DFT results

| Formula | System | Functional | Remark | Result |
|---|---|---|---|---|
| P4/mbm Hf3Si2(100) on Fdd2 Ag2O3(010) | - | r2SCAN+rVV10 | this method failed a lab check: work of separation | ideal work of separation 9.25 J m⁻² |
| amorphous SiO₂/largely crystalline HfO₂ with a layer of Ti oxide at 3.6×10¹⁴ cations/cm² | - | r2SCAN with HSE06's opening | a learned potential made the glass; this method failed its lab check | calculated energy gap of the slab 4.340 eV |
| Hg₀.₀₆₂₅Cd₀.₉₃₇₅S/indium phosphide interface, coherently strained to (110)-oriented InP | - | HSE06 + SOC | - | valence band lineup (first layer measured from the second layer) -0.822 eV; calculated band gap of the first layer 1.957 eV; calculated band gap of the second layer 1.384 eV |
| interfacial antimony impurity on silicon lattice sites, epitaxial CoSi₂(111) on Si(111), type A | 2D concentration of 1.95×10¹⁴ atoms per cm² | hybrid DFT (HSE06) | the contact is strongly strained; an idealized interface; the same calculation in r2SCAN failed its lab check | segregation energy relative to bulk silicon -0.55 eV; interfacial segregation energy relative to bulk CoSi₂ -0.54 eV; impurity energy in bulk CoSi₂ relative to bulk silicon -0.01 eV |
| film of calcium monosilicide on silicon (110), with Ga segregated at the interface | - | r2SCAN with HSE06 band edges | this method failed its lab check | electron injection barrier 0.84 eV; hole injection barrier 0.27 eV |
| film of NiGa on cadmium telluride (001) | - | DFT (r2SCAN) | - | interfacial energy per unit area (γ_int) 1.05 J m⁻² |
| MgCu2 on ZnO(10-10) | - | r2SCAN with HSE06 band edges | this method failed its lab check | electron injection barrier -0.02 eV; hole injection barrier 2.52 eV |
| SiO₂(amorphous)/HfO₂(largely crystalline) with a layer of 75% Sn–25% Na mixed oxide | - | r2SCAN with HSE06's opening | a learned potential made the glass | calculated energy gap of the slab 3.720 eV |
| nickel monosilicide (111) [Pnma] on a Rb₂PtS₂ (011) [Immm] substrate | - | r2SCAN+rVV10 | this method failed a lab check: work of separation | ideal work of separation 1.04 J m⁻² |
| sodium telluride (110) [Fm3̄m] deposited on lanthanum aluminate (110) [Pm3̄m] | - | r2SCAN+rVV10 with HSE06 band edges | - | valence band lineup (film measured from the substrate) 1.78 eV; conduction band lineup (film measured from the substrate) -0.37 eV |
| copper indium telluride (110) [I4̄2d] on a KTbS₂ (101̄4) [R3̄m] substrate | - | r2SCAN+rVV10 | - | ideal work of separation 0.40 J m⁻²; shortest interatomic distance across the interface 2.29 Å; dipole potential step across the interface 1.29 eV |
| a-Ti₀.₉Er₀.₁O₁.₉₅ on a silicon substrate | - | r2SCAN with hybrid band edges | a learned potential made the glass; this method failed its lab check; 4f levels left out | electron injection barrier 0.252 eV; hole injection barrier 3.50 eV |
| BePd on Si(111) | - | r2SCAN with HSE06 band edges | this method failed its lab check | electron injection barrier 0.52 eV; hole injection barrier 0.60 eV |
| cobalt disilicide (110) [Fm3̄m] on a bismuth metasilicate (100) [Cmc2₁] substrate | - | r2SCAN+rVV10 with HSE06 band edges | this method failed a lab check: a barrier's change between two metals on one substrate | hole injection barrier 2.54 eV |
| tellurium (101̄0) [P3₁21] on a lutetium phosphate (100) [I4₁/amd] substrate | - | r2SCAN+rVV10 | - | ideal work of separation 0.38 J m⁻²; shortest interatomic distance across the interface 3.29 Å; dipole potential step across the interface -0.86 eV |
| niobium phosphide (101) [I4₁md] on a Sr₂PdO₃ (101) [Immm] substrate | - | r2SCAN+rVV10 | - | shortest interatomic distance across the interface 1.91 Å; dipole potential step across the interface 2.72 eV |
| lead sulfide (111) [Fm3̄m] deposited on cadmium sulfide (0001)A [P6₃mc] | - | r2SCAN+rVV10 with HSE06 band edges | - | valence band lineup (film measured from the substrate) 1.63 eV |
| a-Ca₀.₈Hf₀.₂O₁.₂ on a gallium nitride substrate | - | r2SCAN with hybrid band edges | a learned potential made the glass; this method failed a lab check: barrier for electrons | electron injection barrier 1.354 eV |
| ruthenium (0001) [P6₃/mmc] on an InGaP₂ (100) [P4̄m2] [zincblende (110)] substrate | - | r2SCAN+rVV10 with HSE06 band edges | this method failed a lab check: a barrier's change between two metals on one substrate | electron injection barrier 0.47 eV; hole injection barrier 1.31 eV |
| film of Sc₂Sb on gallium arsenide (110) | - | DFT (r2SCAN) | - | interfacial energy per unit area (γ_int) -0.67 J m⁻² |
| interfacial Sn occupying Ge or Si lattice sites in the SiO₂/Si₀.₇₅Ge₀.₂₅(001) heterostructure | 2D concentration of 1.66×10¹⁴ atoms per cm² | DFT (r2SCAN) | energies inside the oxide are probably several eV too high; an idealized interface; this method failed its lab check | E(Si site, bulk SiO₂) − E(main interface site) 4.41 eV; E(O site, bulk SiO₂) − E(main interface site) 2.43 eV |
| V₃B₄ (001) [Immm] on a silicon carbide (110) [F4̄3m] substrate | - | r2SCAN+rVV10 | - | shortest interatomic distance across the interface 1.93 Å; dipole potential step across the interface -0.98 eV |
| amorphous Y0.7Hf0.3O1.65 on 4H-SiC | - | r2SCAN with hybrid band edges | a learned potential made the glass; this method failed a lab check: barrier for electrons | electron injection barrier 0.219 eV |
| In0.5Al0.5P/In0.125Al0.875As0.6875P0.3125 on GaAs(001) | - | HSE06 + SOC | - | conduction band lineup (second layer measured from the first layer) -0.038 eV; valence band lineup (first layer measured from the second layer) -0.174 eV; calculated band gap of the first layer 2.199 eV; calculated band gap of the second layer 1.988 eV |
| film of Er₅Si₃ on H-terminated diamond (110) | - | DFT (r2SCAN) | - | interfacial energy per unit area (γ_int) 0.53 J m⁻² |
| tellurium dioxide (101) [P4₁2₁2] on a palladium (110) [Fm3̄m] substrate | - | r2SCAN+rVV10 | this method missed its lab check | out-of-plane static permittivity of the film's bulk crystal 21.9; bulk ε_∞ of the film material along the surface normal 5.22 |
| cadmium silicon arsenide (101) [I4̄2d] on a cadmium sulfide (110) [F4̄3m] substrate | - | r2SCAN+rVV10 | - | ideal work of separation 0.71 J m⁻²; shortest interatomic distance across the interface 2.26 Å; dipole potential step across the interface -0.45 eV |
| TiN(001) on BaO(110) (rock salt structure) | - | r2SCAN+rVV10 with HSE06 band edges | - | electron injection barrier -0.17 eV |
| I4/mmm TiGa3(112) on P21/m HfS3(001) | - | r2SCAN+rVV10 | - | shortest interatomic distance across the interface 2.38 Å; dipole potential step across the interface -0.79 eV |
| AgNb₀.₅Sb₀.₅O₃/K₀.₅Ag₀.₅Ta₀.₅Nb₀.₅O₃ interface, coherently strained to (001)-oriented AgNb₀.₅Sb₀.₅O₃ | - | a dielectric-dependent hybrid + SOC | - | valence band lineup (first layer measured from the second layer) 0.140 eV; calculated band gap of the first layer 3.405 eV; calculated band gap of the second layer 3.045 eV |
| gold (111) [Fm3̄m] on a rubidium iodate (112̄0) [R3m] substrate | - | r2SCAN+rVV10 | - | shortest interatomic distance across the interface 2.48 Å; dipole potential step across the interface 0.84 eV |
| W in place of Ni at the interface of NiGe(101) on Ge(111) | 1.79×10¹⁴ per cm² | hybrid DFT (HSE06) | an idealized interface; the same calculation in r2SCAN failed its lab check | n-type Schottky barrier Φ_Bn 0.59 eV; SBH for holes 0.16 eV |